Calculations on ZrV3Ru4 [Im-3m, cubic] with GGA-PBEsol yield a formation energy from the elements of -0.2 eV/atom.
Calculations on RbKAuAs [P21/m] with HSE yield a bulk modulus of 20 GPa.